Ag2ZnSiS4 (Pmn21) by LDA => harmonic mean of the directional hole effective masses 0.969 m₀
Mg3Al2O6 (R3m, rhombohedral) by LDA => harmonic mean of the directional hole effective masses 3.308 m₀
LiNbRhIn (F-43m) by MS-B86bl => harmonic mean of the directional hole effective masses 0.312 m₀
AgCuPbSiTe4 (I-4, tetragonal) by r2SCAN => harmonic mean of the directional hole effective masses 0.364 m₀
Ti2Pt2GeSi (R3m) by MGGAC => harmonic mean of the directional hole effective masses 0.705 m₀
LaIn2SbTe6 (Pm, monoclinic) by r²SCAN+rVV10 => harmonic mean of the directional hole effective masses 0.543 m₀
Zn4AsPN6 (Cm, monoclinic) by vdW-DF3-opt1 => harmonic mean of the directional hole effective masses 0.851 m₀, mixing energy relative to Zn2PN3 and Zn2AsN3 in the Cmc21 structure 4.722 meV atom⁻¹
LiTlRuH6 (P312, trigonal) by TASK => harmonic mean of the directional hole effective masses 0.471 m₀